{"formula": "wurtzite AlN", "sg": "P63mc", "case": "Be on Al's site next to S on N's site, charge +1, spin 1/2, about Cs symmetry, nucleus: N with 3 Al at 1.90 Å, with the most spin", "xc": "DFT-HSE06", "a_iso(¹⁴N) [MHz]": 22.3, "dipolar hyperfine coupling T of ¹⁴N (A∥ = A_iso + 2T) [MHz]": 34.9, "¹⁴N quadrupole coupling constant e²qQ/h [MHz]": 5.67, "η_EFG": 0.04, "atomic spin population (Voronoi partitioning) [electrons]": 0.752, "l = 0 projected spin population in the atom's PAW sphere [electrons]": 0.018}